First-principles data

compound & case & method & remark & result \\
\hline
CO adsorbed at the bare (110) facet of In0.5Ga0.5As & coverage 0.69 per nm², intact & rev-vdW-DF2//r²SCAN+rVV10 & the same calculation in r2SCAN+rVV10 missed its lab check; the alloy is an ordered stand-in & adsorption energy (negative if bound) -0.34 eV \\
C2F6 adsorbed on hydroxylated α-Al2O3(0001), with 15.3 bridging OH per nm² & coverage 0.73 per nm², intact & HSE06-D3//r²SCAN+rVV10 & not checked against measurements & adsorption energy (negative if bound) -0.23 eV \\
atomic H adsorbed on hydroxylated tetragonal SrTiO3(001), SrO-ended, with 3.3 OH that bridge two Sr and 3.3 lattice OH per nm² & coverage 0.83 per nm² & r²SCAN+rVV10 & not checked against measurements; the program warned about an electronic state; a self-trapped state could be lower; the gap nearly closes, so it's sensitive to the cell and method; the real surface's reconstruction is left out; the surface is metastable, as it has a lower form & adsorption energy (negative if bound) -2.56 eV; adsorption energy (against half a free H2 molecule) -0.23 eV \\
Mo(NtBu)2(NMe2)2 adsorbed on α-cristobalite SiO2(101) with 2.4 OSiMe3 and 2.4 OH per nm² & coverage 0.61 per nm², intact & rev-vdW-DF2//r²SCAN+rVV10 & not checked against measurements; one of several forms of this termination & adsorption energy (negative if bound) -0.72 eV \\
AlCl3 on OH/H-terminated Si(100)-(2×1), one of each per dimer, with the OH groups all on one side of the dimer row & coverage 0.85 per nm², intact & rev-vdW-DF2//r²SCAN+rVV10 & not checked against measurements; counts from the monomer, though the vapour can be largely dimers & adsorption energy (negative if bound) -1.84 eV \\
CH2CO adsorbed on δ-Ni2Si(100) (b < a < c setting) with Ni termination & - & RPBE//rev-vdW-DF2 & the same calculation in rev-vdW-DF2 missed its lab check & adsorption energy (negative if bound) -0.68 eV; formation energy (against CH4(g), H2O(g) and H2(g)) 3.28 eV \\
adsorbed MoOI2 on Si-terminated Mo5Si3(110) & - & r²SCAN+rVV10//rev-vdW-DF2 & the same calculation in rev-vdW-DF2 missed its lab check & adsorption energy (negative if bound) -4.96 eV; formation energy (against Mo(s), HI(g), H2O(g) and H2(g)) -4.16 eV \\
tBuOH adsorbed on hydroxylated anatase TiO2(001), with 4.7 terminal OH per nm² & coverage 0.78 per nm², intact & r²SCAN+rVV10 & not checked against measurements; the real surface's reconstruction is left out & adsorption energy (negative if bound) -0.93 eV \\
Al(CH3)2I adsorbed on Cu(111) & - & rev-vdW-DF2 & this method missed its lab check & adsorption energy (negative if bound) -1.64 eV; formation energy (against Al(s), CH4(g), HI(g) and H2(g)) -1.38 eV \\
trimethyl(pyrrolidino)silane adsorbed on β-Si3N4(0001) with 6.0 F and 6.0 NH per nm² & coverage 0.67 per nm², intact & RPBE-D3//r²SCAN+rVV10 & not checked against measurements & adsorption energy (negative if bound) -0.53 eV \\
HF on O-precovered Ru(0001) (9.8 O/nm²) & 1.02 nm² cell & RPBE//rev-vdW-DF2 & the same calculation in rev-vdW-DF2 missed its lab check on clean surfaces & adsorption energy (negative if bound) 0.00 eV \\
AlCpCl2 adsorbed on Al/Rh-terminated RhAl(110) & - & r²SCAN+rVV10//rev-vdW-DF2 & the same calculation in rev-vdW-DF2 missed its lab check & adsorption energy (negative if bound) -2.99 eV; formation energy (against Al(s), CH4(g), HCl(g) and H2(g)) 1.23 eV \\